Simulation summary

| Compound | Symmetry | System | Method | Result | measured |
|---|---|---|---|---|---|
| cubic calcium chloride (CaCl2) | Fm-3m | - | DFT-r2SCAN | bulk elastic modulus 43 GPa | - |
| rhombohedral Ba2Sb2Te3 | R-3m | - | rev-vdW-DF2 | theoretical density 4.95 g/cm³; signed distance to the hull of all other phases (positive above) 137 meV/atom; density of states at the Fermi energy 0.00 per eV per atom | - |
| Gd2MoO5 | C2/m | - | DFT-r2SCAN | calculated minimum direct band gap 0.63 eV | - |
| CuFe2S4 | R3m | - | DFT-r2SCAN | theoretical density 4.63 g/cm³; signed distance to the hull of all other phases (positive above) 88 meV/atom; crystal binding energy relative to isolated atoms 4.02 eV per atom | - |
| hexagonal Nd3Tb3CrSbTe(11-20) surface | P-6 | - | DFT-PBEsol | γ_surf 0.91 J m-2 | - |
| tetragonal lithium ozonide (LiO3) | P42nm | - | r2SCAN+rVV10 | magnetic moment per atom 0.00 μB/atom | - |
| orthorhombic intermetallic HoNiPb2 | Cmcm | spin-unpolarized | DFT-r2SCAN | average volume per atom 23.8 Å3/atom | - |
| cubic scandium silver antimonide Sc2Ag3Sb3 | Im-3m | - | r2SCAN+rVV10 | theoretical density 7.77 g/cm³; signed distance to the hull of all other phases (positive above) 176 meV/atom; crystal binding energy relative to isolated atoms 3.68 eV per atom; density of states at the Fermi energy 0.58 per eV per atom | - |
| triclinic radium barium iridium oxide Ra2BaIrO6 | P-1 | - | DFT-r2SCAN | formation energy -2.20 eV per atom | - |
| monoclinic aluminum titanium selenide AlTiSe3 | Pm | - | r2SCAN+rVV10 | theoretical density 4.55 g/cm³; signed distance to the hull of all other phases (positive above) 51 meV/atom; crystal binding energy relative to isolated atoms 4.49 eV per atom | - |
| monoclinic gold tungsten selenide AuWSe3 | C2/m | - | r2SCAN+rVV10 | theoretical density 9.22 g/cm³; signed distance to the hull of all other phases (positive above) 30 meV/atom; crystal binding energy relative to isolated atoms 4.44 eV per atom; density of states at the Fermi energy 0.02 per eV per atom | - |
| CaTi2O4 | Pmmn | - | r2SCAN+U | modulus of elasticity in shear 65 GPa; Young's modulus E 165 GPa | - |
| V3O5 | P2/c | - | r2SCAN+U | calculated band gap Eg 0.56 eV | optical gap 0.62 eV (monoclinic, low-temperature, below the 430 K transition, optical data) |
| monoclinic strontium manganese gallium oxide SrMnGa2O6 | P21/c | - | r2SCAN+U | theoretical density 4.87 g/cm³; signed distance to the hull of all other phases (positive above) 21 meV/atom | - |
| CoInSn2 | Imma | - | DFT-r2SCAN | average volume per atom 21.6 Å3/atom | - |
| rhombohedral indium gallium selenide InGaSe2 | R3m | - | r2SCAN+rVV10 | theoretical density 5.30 g/cm³; signed distance to the hull of all other phases (positive above) 28 meV/atom; crystal binding energy relative to isolated atoms 3.41 eV per atom | - |
| monoclinic copper iron hafnium oxide CuFeHf2O6 | Pc | - | r2SCAN+U | theoretical density 7.94 g/cm³; signed distance to the hull of all other phases (positive above) 74 meV/atom; density of states at the Fermi energy 0.07 per eV per atom | - |
| orthorhombic aluminum hafnium vanadium oxide AlHfVO6 | Pnc2 | - | DFT-r2SCAN | magnetic moment per atom 0.00 μB/atom | - |
| rhombohedral intermetallic LuTaRu4Sn2 | R-3m | - | DFT-r2SCAN | theoretical density 12.60 g/cm³; signed distance to the hull of all other phases (positive above) 7 meV/atom; crystal binding energy relative to isolated atoms 6.02 eV per atom; density of states at the Fermi energy 0.03 per eV per atom | - |
| cubic intermetallic ScHfPt6 | Fm-3m | - | DFT-r2SCAN | average volume per atom 15.9 Å3/atom | - |
| hexagonal nickel gallium aluminum sulfide Ni2GaAlS5 | P63mc | - | r2SCAN+rVV10 | average volume per atom 18.1 Å3/atom | - |
| monoclinic gold ruthenium fluoride AuRuF7 | P21/c | - | HSE06+D3 | average volume per atom 15.0 Å3/atom | - |
| TcAg2Zn | P-31m | - | DFT-r2SCAN | average volume per atom 15.6 Å3/atom | - |
| cubic mercury iron vanadium oxide HgFeVO4 | F-43m | - | r2SCAN+U | calculated minimum direct band gap 1.87 eV | - |